First-principles data

With r2SCAN+rVV10, we obtain for the (11-20) surface of MgCdTeSe (R3m) (ending in MgCdTeSe over MgCdTeSe) an outward relaxation of surface Mg atoms relative to the slab center of -0.71 Å, an outward relaxation of surface Cd atoms relative to the slab center of -0.40 Å, an outward relaxation of surface Te atoms relative to the slab center of 0.49 Å and an outward relaxation of surface Se atoms relative to the slab center of -0.18 Å.
Calculations on Cu2GaSe2S(010) (Cc) (top layer GaSeS, then Cu and, on the other side, top layer CuSe, then CuSe) with r2SCAN meta-GGA yield an average surface formation energy of 0.48 J/m2 and a mean direction-averaged surface stress (tensile positive) of 0.3 N/m.
With r2SCAN meta-GGA, we obtain for the (110) surface of Er2Si2O7 (C2/m) (ending in 2 O over Er) (remark: 4f levels left out) an energy of filled surface states above the top of the valence band of 0.55 eV, an energy of the lowest unoccupied surface state below the CBM of 0.13 eV and a mean of the two principal surface stresses (tension positive) of 1.8 N/m.
Calculations on intermetallic LaMgGa(11-21) (P-62m) (top layer 2 Ga, then 2 La) with r2SCAN meta-GGA yield a work function Φ of 3.5 eV.
With HSE06 hybrid DFT, we obtain for the (101) surface of La2NbO5 (I4/m) (ending in O over La, from the bulk band edges) an EA of 3.0 eV.
With r2SCAN meta-GGA, we obtain for a neutral Si vacancy in pyrite-type SiAs2 (Si-rich) (remark: ends as As on Si's site beside a vacancy of As) an unrelaxed defect formation energy of 1.80 eV.
Calculations on a Hg vacancy in HgP2 (mercury phosphide) (Pna21) with r2SCAN with HSE06 band edges (remark: further charges may be stable) yield a number of unpaired electrons in the 0 charge state of 0.00, a number of unpaired electrons in the -1 charge state of 1 and a number of unpaired electrons in the -2 charge state of 0.00.
With HSE06 hybrid DFT, we obtain for N on S's site in CdS (P63mc) (site 2b at 1/3 2/3 0.96) a transition level ε(2+/3+) measured from the VBM of 0.24 eV, a transition level ε(2+/3+) measured down from the CBM of 1.93 eV, a transition level ε(-/0) measured from the VBM of 0.61 eV and a transition level ε(-/0) measured down from the CBM of 1.56 eV.